Simulation summary

* HfVTa₄Nb₄ (P1̄): PBEsol average distance from Hf to its 14 nearest neighbors 3.019 Å